interstitial O near the interface of amorphous ZrO2 on amorphous Al2O3, 4.3 Å into the amorphous ZrO2 from interface 1, bonded to 1 O + 2 Zr at charge +2, bonded to 3 Zr at charge -2 / TASK (remark: one site in one model; shallow levels aren't counted; its depth differs with its charge) / preferred charge state for a Fermi level at the valence band top of amorphous ZrO<sub>2</sub>: 0.00 e / stable charge state at the CBM of amorphous ZrO<sub>2</sub>: -2 e